{"formula": "bare Si(100), with buckled dimers (p(2×2))", "case": "Al atom (in AlCl2; bonded to 2 Cl, and to Si of the surface) of reacted AlMeCl2 (split into AlCl2 (on Si) and CH3 (on Si)), coverage 0.85 per nm²", "xc": "r2SCAN on r2SCAN+rVV10 geometries", "remark": "other products may be lower", "ground-state QTAIM charge of Al [e]": 2.10, "Bader charge on Al in the core-hole state, including the charge of the hole [e]": 1.29, "number of electrons gained by the adsorbate on core-hole formation from Bader analysis, which overestimates the charge transfer": 1.37}
{"formula": "W2C", "sg": "P-31m, No. 162", "case": "interstitial Al", "xc": "DFT-r2SCAN", "partial charge on aluminum from Bader analysis [e]": 1.80, "atomic magnetic moment of aluminum [Bohr magnetons]": 0.0, "trace of the relaxation volume tensor [Å^3]": 12.5, "minimum Al-C distance [Å]": 2.16, "minimum Al-W distance [Å]": 2.45}
{"formula": "bare α-Al2O3 (0001) substrate", "case": "surface Al atom (bonded to 3 O, and to N of the adsorbate; 0.3 Å above the adsorbate-free surface's top heavy atom) beside the adsorbed product of the step SiMe2(NMe2)2 → SiMe2(NMe2)* + NMe2*, coverage 0.73 per nm²", "xc": "r2SCAN on r2SCAN+rVV10 geometries", "remark": "the product may have lower forms", "ground-state QTAIM charge of Al [e]": 2.46, "Bader charge on Al in the core-hole state, including the charge of the hole [e]": 2.92}
{"formula": "amorphous SiO2 with 4.1 Si-CH3 groups/nm²", "case": "Al atom (bonded to 2 C and Cl, and to O of the surface) of intact adsorbed AlMe2Cl, coverage 0.69 per nm²", "xc": "r2SCAN on r2SCAN+rVV10 geometries", "remark": "one small patch, and a learned potential made the glass", "ground-state QTAIM charge of Al [e]": 2.33, "Bader charge on Al in the core-hole state, including the charge of the hole [e]": 2.44, "number of electrons gained by the adsorbate on core-hole formation from Bader analysis, which overestimates the charge transfer": 0.13}
{"formula": "clean RuAl(110)", "case": "surface Al atom (bonded to 6 Ru and 4 Al, and to F of the adsorbate; level with the adsorbate-free surface's top heavy atom) beside intact adsorbed BF3, coverage 1.00 per nm²", "xc": "r2SCAN on r2SCAN+rVV10 geometries", "ground-state QTAIM charge of Al [e]": 1.93, "Bader charge on Al in the core-hole state, including the charge of the hole [e]": 0.58}
{"formula": "rutile SnO2", "case": "pair made of Nb incorporated on the Sn sublattice and Al incorporated on the Sn sublattice, charge 0, atom: Al with 6 O at 1.91 to 2.09 Å, part of the defect", "xc": "DFT-r2SCAN", "Al Bader charge q (ground state) [e]": 2.53}
{"formula": "NiSi", "sg": "Pnma, No. 62", "case": "Al hopping between interstitial positions, axes b < a < c", "xc": "DFT-r2SCAN", "Q_B(Al, TS) from Bader charge analysis [e]": 2.11, "transition-state aluminum magnetic moment [Bohr magnetons]": 0.0, "V_rel (saddle point) [Å^3]": 20.4, "shortest Al–Ni separation in the transition-state geometry [Å]": 2.21, "shortest Al–Si separation in the transition-state geometry [Å]": 2.36}
{"formula": "gaseous triisopropoxoaluminium (Al(OiPr)3)", "case": "Al atom (bonded to 3 O), isolated molecule", "xc": "r2SCAN on r2SCAN+rVV10 geometries", "ground-state QTAIM charge of Al [e]": 2.44, "Bader charge on Al in the core-hole state, including the charge of the hole [e]": 2.81}
{"formula": "clean NiAl(110)", "case": "surface Al atom (bonded to 6 Ni and 3 Al, and to Cl of the adsorbate; 0.1 Å above the adsorbate-free surface's top heavy atom) beside intact adsorbed MoOCl4, coverage 1.08 per nm²", "xc": "r2SCAN on r2SCAN+rVV10 geometries", "remark": "may be in another magnetic state; at best metastable, as a reacted form is lower", "ground-state QTAIM charge of Al [e]": 1.75, "Bader charge on Al in the core-hole state, including the charge of the hole [e]": 0.34}
{"formula": "clean AlN(10-10)", "case": "surface Al atom (bonded to 3 N, and to C of the adsorbate; 0.1 Å above the adsorbate-free surface's top heavy atom) beside reacted CF2 (split into CF (on Al and N) and F (on Al)), coverage 1.08 per nm²", "xc": "r2SCAN on r2SCAN+rVV10 geometries", "remark": "other products may be lower", "ground-state QTAIM charge of Al [e]": 2.36, "Bader charge on Al in the core-hole state, including the charge of the hole [e]": 2.52}
{"formula": "InGaZnO4", "sg": "P2/m", "case": "Al on Zn's site next to N on O's site, Ga and Zn ordered in rows, charge 0, on the O site with 2 Ga at 1.89 to 1.90 Å and 2 Zn at 1.99 to 2.34 Å, atom: Al with 4 O at 1.82 to 1.93 Å and 1 N at 1.99 Å, part of the defect", "xc": "DFT-r2SCAN", "Al Bader charge q (ground state) [e]": 2.50}
{"formula": "interstitial Al in amorphous Zn2SiO4", "case": "charge +3, mean over cells' lowest sites", "xc": "DFT-r2SCAN", "remark": "a learned potential made the glass", "atoms-in-molecules (AIM) charge on Al [e]": 2.59, "total spin moment of the cell [Bohr magnetons]": 0}